Compound & Case & Theory & Remark & Result \\
\hline
interstitial F at the (114)[1-10] symmetric tilt grain boundary in C11b MoSi2 & most stable interstitial site, one solute atom per 0.81 nm² & r²SCAN & not checked against measurements & segregation energy from an interstitial site in bulk MoSi2 (negative if bound) -3.43 eV \\
interstitial H at the coincidence interface of tetragonal MoSi2(110) with Ru(0001) & energetically preferred interstitial position, 1.24 nm² per solute atom, surface-cell ratio 7:19, rotation angle 4.2°, 1.6% and 1.3% strain applied to Ru & r²SCAN & not checked against measurements; an idealized interface, with no sites tried inside the Ru & segregation energy from an interstitial site in bulk MoSi2 (negative if bound) -1.05 eV \\
interstitial F at the MoSi2(110)/TaN(0001) coincidence interface (tetragonal MoSi2, Ta-terminated WC-type TaN) & area per solute 0.71 nm², supercell with 4:9 surface cells, rotation angle 0.1°, in-plane strains in TaN of 2.8% and 2.5% & r²SCAN & not checked against measurements; an idealized interface, with no sites tried inside the TaN & segregation energy from an interstitial site in bulk MoSi2 (negative if bound) (most stable site) -4.12 eV \\
interstitial C at the coincidence interface of tetragonal MoSi2(110) with N-terminated TiN(111) & area per solute 0.71 nm², supercell with 4:9 surface cells, rotation angle 0.1°, in-plane strains in TiN of 0.9% and 0.6% & RPBE & not checked against measurements; an idealized interface, with no sites tried inside the TiN & segregation energy from an interstitial site in bulk MoSi2 (negative if bound) (most stable site) -3.17 eV \\
interstitial N at the coincidence interface of tetragonal MoSi2(110) with two sheets of graphene & one solute per 0.71 nm² of interface, 4:13 surface-cell match, rotation angle 13.9°, graphene under 2.1% and 1.8% in-plane strain & rev-vdW-DF2 & not checked against measurements; an idealized interface, with no sites tried inside the graphene & segregation energy from an interstitial site in bulk MoSi2 (negative if bound) (most stable site) -3.85 eV \\
interstitial F at the coincidence interface of tetragonal MoSi2(110) with β-Si3N4(0001) & most stable interstitial site, one solute atom per 0.53 nm², matched at 3:1 surface cells, rotated by 29.9°, Si3N4 strained by 3.1% and 2.8% & r²SCAN & not checked against measurements; an idealized interface, with no sites tried inside the Si3N4 & segregation energy from an interstitial site in bulk MoSi2 (negative if bound) -5.20 eV \\
interstitial H at the coincidence interface of tetragonal MoSi2(110) with Ti(0001) & 1 solute per 0.71 nm², 4:9 surface unit cell match, twist angle 0.1°, Ti strain 2.8% and 2.5% & PBEsol & not checked against measurements; an idealized interface, with no sites tried inside the Ti & segregation energy from an interstitial site in bulk MoSi2 (negative if bound) (most stable site) -1.77 eV \\
interstitial O at the coincidence interface of tetragonal MoSi2(110) with bcc Ta(110) & 1 solute per 1.06 nm², 3:7 surface unit cell match, twist angle 24.7°, Ta strain 1.4% and -3.1% & r²SCAN & not checked against measurements; an idealized interface, with no sites tried inside the Ta & segregation energy from an interstitial site in bulk MoSi2 (negative if bound) (most stable site) -5.12 eV \\